Calculated properties

[mBEEF] TiSi3C4 in #115: hole effective mass (harmonic mean over directions) = 0.642 m_e
[AM05] BaSn2Te3 in #164: hole effective mass (harmonic mean over directions) = 0.177 m_e
[SCAN+rVV10] Ca4Mg4SnGe3 in #107 (remark: doubtful: the gap is so narrow that the bands may be inverted): hole effective mass (harmonic mean over directions) = 0.203 m_e
[r2SCAN+D3(BJ)] Fr2NaBiH2F4 in I4/mmm: hole effective mass (harmonic mean over directions) = 1.324 m_e
[DFT-LDA] Ca2AlGaSb2O10 in C2 (remark: doubtful): hole effective mass (harmonic mean over directions) = 2.200 m_e
[LDA+U] Co4P4Se3S in #146 (remark: doubtful): hole effective mass (harmonic mean over directions) = 0.325 m_e
[DFT (r2SCAN)] La3LuS4TeSe in #1 (remark: doubtful): hole effective mass (harmonic mean over directions) = 1.217 m_e
[DFT-LDA] boron subphosphide in #166, 15 GPa (remark: doubtful): hole effective mass (harmonic mean over directions) = 0.769 m_e